ωB97M-V//ωB97X-D3(BJ) gives gas-phase CFBr fragmenting into CBr and atomic fluorine (remark: not checked against measurements) a BDE(0 K) of 5.07 eV.

DD-PBE0 on HSE06 geometries predicts that Al on the Si site in beta-Si3N4 (charge 0, spin 1/2, about Cs symmetry) has a N↑ − N↓ summed over all Al atoms of 0.00 electrons, a N↑ − N↓ summed over all N atoms of 1.00 electrons and a N↑ − N↓ summed over all Si atoms of 0.00 electrons.

ωB97M-V//r²SCAN+rVV10 gives the reaction GaBr2* + F* + HBr(g) → GaBr3* + HF(g) at a top Ga atom (originally bonded to 3 F and 2 O) on fluorinated beta-Ga2O3(010), 11.6 F/nm² (1.37 nm² cell) (remark: not checked against measurements; a state may be metastable; the surface is metastable, as it has a lower form) an energy of reaction for ligand uptake of 0.34 eV.

ωB97M-V//r²SCAN+rVV10 gives the etch reaction SrF2(s) + H2(g) → SrHF(g) + HF(g) of bulk crystalline SrF2 [Fm-3m] (remark: only r2SCAN+rVV10 has a lab check's verdict) a total reaction energy per atom removed of 6.76 eV.

rev-vdW-DF2 predicts that CH3C(C)CC(CH)CH3 on Ru(10-11) has a minimum adsorbate–surface C–Ru distance of 2.04 Å and a longest carbon-carbon bond length in the adsorbate of 1.51 Å.

HSE06 hybrid DFT gives La on the Zr site in monoclinic ZrO2 (charge +1, spin 1, about C1 symmetry, nucleus: Zr with 7 O at 2.03 to 2.33 Å, 3.96 Å from the atom with the most spin) (remark: a lower, rearranged state exists; the isotropic part is numerically unsure by about 3 MHz; the isotropic part lacks core polarization) an isotropic ⁹¹Zr HFCC of -4.00 MHz.

RPBE//r²SCAN+rVV10 gives the reaction Rh* + 2 Hhfac(g) → Rh(hfac)2(g) + H2(g) at the added Rh atom (originally bonded to 3 Rh) on Rh(111) surface with an adatom (1.55 nm² cell) (remark: not checked against measurements; its electronic state is in doubt; r2SCAN+rVV10's magnetism here may be an artefact) a total reaction energy per atom removed of 0.38 eV.

HSE06 hybrid DFT gives a Ga dangling bond (backed by three N) with added H near the interface of SiO2 on the polar faces of GaN (0.7 Å into the GaN from interface 1, the Ga face, (0001), of GaN against SiO2) (remark: one site in one model; a lower structure may be missing; not checked against measurements) a binding energy of H relative to a free H atom (positive if bound), charge state 0 before and after binding of 3.34 eV and a H binding energy Eb (free-atom reference, positive if bound, EF at the GaN CBM) of 3.34 eV.

optB86b-vdW on r²SCAN geometries predicts that the neutral vacancy in Ti [#194] (remark: not checked against measurements) has a formation energy E_f of 2.18 eV.

PBEsol on r²SCAN+rVV10 geometries gives Ruddlesden-Popper-type Ba2HfO4 (stress-free, space group I4/mmm, the ideal Ruddlesden-Popper cell's axes a ≤ b) (remark: not checked against measurements) an average BEC of O along a of -2.71 e, an average Born effective charge of O along the b axis of -2.71 e and an average Born effective charge of O along the c axis of -2.75 e.

r²SCAN + spin-orbit coupling + Boltzmann transport with a constant mean free path predicts that NiBi3 [#62] (r2SCAN structure, axes b < a < c) (remark: not checked against measurements; without dispersion, so weakly bound layers or chains may lie too far apart) has a Δρ⊥/ρ0 (orbital, averaged over three axes, Bλ = 100 T·nm) of 2.0 %, a Δρ⊥/ρ0 (orbital, averaged over three axes, Bλ = 1000 T·nm) of 69 %, a longitudinal orbital MR ratio [ρ(B) − ρ(0)]/ρ(0) at Bℓ = 100 T nm, three-axis mean of 0.62 % and a longitudinal orbital MR ratio [ρ(B) − ρ(0)]/ρ(0) at Bℓ = 1000 T nm, three-axis mean of 15 %.

HSE06 on r²SCAN geometries predicts that a Ga atom (bonded to 4 O; 3.49 Å from the defect) at interstitial H (charge -1; as H on metal; nearest metals In at 1.9 Å, In at 2.0 Å, Ga at 2.7 Å, Ga at 2.8 Å and Zn at 3.0 Å) in a-InGaZnO4 (cooling rate 3 K/ps) (remark: such values missed their lab check; a learned potential made the glass; usually not the lowest form at this charge; the sign means little, as η is near 1) has a ⁷¹Ga C_Q of -14.7 MHz.

LAK on r²SCAN geometries predicts that N-substituted 3C-SiC (F-43m) at a doping level of 3.0×10²¹ atoms/cm³ (6.25% of Si lattice positions) (periodic array of neutral dopants, at the undoped r2SCAN lattice, site symmetry 3m, no spin-orbit coupling) (remark: not checked against measurements; the valence band edge is ill-defined) has a calculated minority-spin in-gap impurity band centroid above the valence band edge of 0.35 eV, a calculated lowest energy of the in-gap impurity band in the minority-spin channel with respect to the valence band edge of -0.12 eV, a calculated in-gap IB maximum, E_max − Ev (minority spin) of 0.81 eV, a minority-spin in-gap impurity band filling of 100 %, a N character of the minority-spin in-gap impurity band of 26 % and a contribution of the atoms neighboring N to the minority-spin in-gap impurity band of 27 %.

B2GP-PLYP-D3(BJ)//ωB97X-D3(BJ) gives the gas-phase dissociative ionization e⁻ + PI2 → PI⁺ + I + 2 e⁻ (remark: not checked against measurements) a minimum energy thermochemically required for the reaction at 0 K of 10.58 eV.

RPBE//rev-vdW-DF2 gives the reaction MoH* + H* → Mo* + H2* on Mo/N-terminated β-Mo2N(001) (remark: only an estimate, as no saddle converged) a ΔE‡ from the separately adsorbed reactants of 0.98 eV.

r²SCAN-D4//ωB97X-D3(BJ) predicts that the gas-phase dissociative ionization e⁻ + Ru(allyl)2(CO)2 → Ru(allyl)(CO)2 + allyl⁺ + 2 e⁻ (remark: not checked against measurements) has a minimum energy thermochemically required for the reaction at 0 K of 10.52 eV.